Computed values

antiperovskite Sc3AlC (Pm-3m)
functional: PET-MAD-S 1.6 (machine-learned potential)
formation energy: -0.72 eV/atom

Cd3Sn5O8 (Fmm2)
functional: DFT-PBE
remark: doubtful: it includes the strain energy of another functional's geometry
formation energy: -1.05 eV/atom

Y2RhZn (P4/mmm)
functional: DFT-PBEsol
formation energy: -0.58 eV/atom

MgHgO2 (P3m1)
functional: MACE-MPA-0 (machine-learned potential)
formation energy: -1.49 eV/atom

AgSbSe2 (R-3m)
functional: DFT (LDA)
formation energy: -0.14 eV/atom
expt.: AgSbSe2 (Fm-3m): formation enthalpy = -91 kJ/mol (298 K, EMF)

Na2OsO4 (P-62m)
functional: r²SCAN+rVV10
remark: doubtful: it includes the strain energy of another functional's geometry
formation energy: -1.54 eV/atom

Ti2SnMoS8 (C2/m)
functional: DFT-PBE
remark: doubtful: it includes the strain energy of another functional's geometry
formation energy: -0.83 eV/atom

NaWO3 (Pm-3m)
functional: DFT-PBEsol
formation energy: -2.18 eV/atom

HfTiSe4 (P-3m1)
functional: DFT (LDA)
remark: doubtful: it includes the strain energy of another functional's geometry
formation energy: -1.22 eV/atom

Al5PAs4 (Cm)
functional: r²SCAN+D4
remark: doubtful: it includes the strain energy of another functional's geometry
formation energy: -0.63 eV/atom

Cu7Al2Ga2 (P-6m2)
functional: DFT-PBEsol
remark: doubtful: it includes the strain energy of another functional's geometry
formation energy: -0.11 eV/atom

Al2TeSe (R3m)
functional: r²SCAN+D3(BJ)
formation energy: -0.59 eV/atom

InAlPAs (P3m1)
functional: DFT-PBEsol
formation energy: -0.32 eV/atom

MgSnS2 (P4/nmm)
functional: DFT (r2SCAN)
remark: doubtful: it includes the strain energy of another functional's geometry
formation energy: -0.82 eV/atom

Ga3Al5As8 (P3m1), P3m1 atomic arrangement with 38% mixed pairs
functional: PW91
remark: doubtful: it includes the strain energy of another functional's geometry
formation energy: -0.46 eV/atom

Sr2ZrHfO6 (P4mm)
functional: DFT (r2SCAN)
remark: doubtful: it includes the strain energy of another functional's geometry
formation energy: -3.65 eV/atom

SiGe (Cc)
functional: DFT-PBE
formation energy: 0.02 eV/atom

AgInSnO4 (Pmc2_1)
functional: SevenNet-l3i5 (machine-learned potential)
formation energy: -1.23 eV/atom

La2TiFeO6 (Amm2)
functional: DFT (r2SCAN)
formation energy: -3.03 eV/atom

InAlAsBi (Pmm2)
functional: DFT-PBEsol
formation energy: -0.07 eV/atom

AsNbS4, atomically thin sheet
functional: PET-OMat-S (machine-learned potential)
formation energy: -0.36 eV/atom

HfCu3 (P63/mmc)
functional: DFT-PBEsol
formation energy: 0.03 eV/atom

Zn5HgTe6 (P3m1)
functional: DFT (LDA)
formation energy: -0.35 eV/atom

MoTi2C2Si (P-6m2)
functional: DFT (LDA)
formation energy: -0.72 eV/atom